Compound  Space group  System  Functional  Remark  Result
FeCo2Ga  Fm-3m  Hf substitutional on Ga, Hf doping level: 12.5%  DFT-LDA  -  density of states within about 0.4 eV of the Fermi energy 0.761 states/eV per atom; degree of spin polarisation around EF -39.53 %; M_tot per cell 39.12 Bohr magnetons; maximum spin magnetic moment on a single atom 2.718 Bohr magnetons
Ba3RuN3  P63/m  -  GGA-PBEsol  -  density of states within about 0.4 eV of the Fermi energy 0.750 states/eV per atom
FrHO  Cmc21  -  r2SCAN meta-GGA  -  cell volume per atom 20.0 Å3/atom
SrPdAs  P63/mmc  (11-20) surface plane, 4.2 Å thick  HISS  doubtful  conduction band minimum below the vacuum level 4.13 eV